## Au4Ag (C2/m), substitutional indium impurity at the gold site (InAu), 1 in 24
r²SCAN results
N(E) within ~0.4 eV of E_F: 0.268 states/eV per atom

## NiAl12 (Im-3)
DFT-LDA results
N(E) within ~0.4 eV of E_F: 0.391 states/eV per atom

## Sr2PdAg3Ga4 (P-4m2)
optB88-vdW results
N(E) within ~0.4 eV of E_F: 0.505 states/eV per atom

## AuF2 (gold difluoride) (Cmce)
HSE06+D3(BJ) results
N(E) within ~0.4 eV of E_F: 0.258 states/eV per atom

## MnPdP (P4/nmm), neutral palladium vacancy (VPd), 24-atom cell
r²SCAN results
N(E) within ~0.4 eV of E_F: 0.402 states/eV per atom
degree of spin polarisation around E_F: -29.19 %
M_tot per cell: 16.51 Bohr magnetons
maximum spin magnetic moment on a single atom: 2.337 Bohr magnetons

## MgLaAgSi2 (I-4m2), neutral Ag-on-La antisite, 25-atom cell
HSEsol results
N(E) within ~0.4 eV of E_F: 0.251 states/eV per atom

## MoFePt14 (P4/mmm), neutral molybdenum on the platinum site (MoPt) (site 3 of 5), 32-atom cell
r²SCAN results
N(E) within ~0.4 eV of E_F: 0.898 states/eV per atom
degree of spin polarisation around E_F: -0.80 %
maximum spin magnetic moment on a single atom: 3.604 Bohr magnetons

## PtAu2Sn3 (R-3c)
r²SCAN results
N(E) within ~0.4 eV of E_F: 0.348 states/eV per atom

## Y5Ru2Ga (Fmmm), substitutional zinc impurity at the gallium site (ZnGa), 1 in 4
r²SCAN results
N(E) within ~0.4 eV of E_F: 0.704 states/eV per atom

## TiAl7 (P2/m), neutral aluminum on the titanium site (AlTi), 32-atom cell
GGA-PBEsol results
N(E) within ~0.4 eV of E_F: 0.457 states/eV per atom

## TaSn3S2Se6 (P3m1)
rVV10 results
N(E) within ~0.4 eV of E_F: 0.266 states/eV per atom

## Zr2TiMoC4 (R3m)
HSE12s results
N(E) within ~0.4 eV of E_F: 0.190 states/eV per atom

## Ba3YSb2O9 (P-3m1), neutral oxygen vacancy (VO) (next to 2 Sb), 30-atom cell
HSE results
N(E) within ~0.4 eV of E_F: 0.054 states/eV per atom

## La3Zn8In3 (C2/m)
r²SCAN results
N(E) within ~0.4 eV of E_F: 0.479 states/eV per atom

## YRuGa3 (Pm-3m), substitutional zinc impurity at the gallium site (ZnGa) (10-fold site), 1 in 18
HSE results
N(E) within ~0.4 eV of E_F: 0.349 states/eV per atom

## Mo3VTe8 (Pmm2)
r2SCAN+rVV10 results
N(E) within ~0.4 eV of E_F: 0.325 states/eV per atom
degree of spin polarisation around E_F: -12.60 %
maximum spin magnetic moment on a single atom: 1.338 Bohr magnetons

## B2 TiRu, substitutional sodium impurity at the titanium site (NaTi), 12.5% Na
MS2 results
N(E) within ~0.4 eV of E_F: 0.433 states/eV per atom

## HfRh2Zn (Fm-3m), neutral zinc vacancy (VZn), 32-atom cell
GAM results
N(E) within ~0.4 eV of E_F: 0.250 states/eV per atom

## TaNbMo2P4 (P3m1), neutral niobium self-interstitial (Nb_i), 48-atom cell
r²SCAN results
remark: doubtful: a label or description may not fit the structure that was computed
N(E) within ~0.4 eV of E_F: 0.425 states/eV per atom

## WMoSn (I4/mmm)
DFT-LDA results
N(E) within ~0.4 eV of E_F: 0.411 states/eV per atom

## Hf2TeSe7 (Pm)
HSE results
N(E) within ~0.4 eV of E_F: 0.084 states/eV per atom
mixing energy relative to HfTe4 and HfSe4 in the P4/mcc structure: 3.758 meV atom⁻¹

## Ta3W2Mo2P7 (P3m1), neutral P vacancy (site 1 of 7), 42-atom cell
r²SCAN results
N(E) within ~0.4 eV of E_F: 0.411 states/eV per atom

## MnIrPt2 (P4/mmm), Ag substituting for Ir, 1 in 8
mBEEF results
N(E) within ~0.4 eV of E_F: 0.739 states/eV per atom
degree of spin polarisation around E_F: 1.50 %
M_tot per cell: 0.702 Bohr magnetons
maximum spin magnetic moment on a single atom: 3.964 Bohr magnetons

## CaMgIn (I4/mmm)
r²SCAN results
N(E) within ~0.4 eV of E_F: 0.572 states/eV per atom

## Ca2Pt4GaSn3 (P-4m2), neutral hydrogen interstitial (H_i), 30-atom cell
OFR2 results
N(E) within ~0.4 eV of E_F: 0.440 states/eV per atom

## Hf3CuGa3 (C2/m)
HSE12s results
N(E) within ~0.4 eV of E_F: 0.460 states/eV per atom

## NbWMo6 (P4/mmm), neutral tungsten on the molybdenum site (WMo) (site 1 of 3), 32-atom cell
GGA-PBEsol results
N(E) within ~0.4 eV of E_F: 0.513 states/eV per atom

## PdZn7 (Fm-3m), neutral palladium on the zinc site (PdZn) (next to 2 Pd and 10 Zn), 32-atom cell
vdW-DF2 results
N(E) within ~0.4 eV of E_F: 0.245 states/eV per atom

## Sc5Sn3 (P6_3/mcm)
OFR2 results
N(E) within ~0.4 eV of E_F: 0.717 states/eV per atom

## Co2Se3 (cobalt(III) selenide) (R-3c)
MS-PBEl results
N(E) within ~0.4 eV of E_F: 0.359 states/eV per atom

## SrAg5 (F-43m), neutral oxygen interstitial (O_i), 24-atom cell
HSE results
N(E) within ~0.4 eV of E_F: 0.272 states/eV per atom

## Ti2CoAl (Cm)
r²SCAN results
N(E) within ~0.4 eV of E_F: 0.862 states/eV per atom
degree of spin polarisation around E_F: -10.61 %
maximum spin magnetic moment on a single atom: 1.034 Bohr magnetons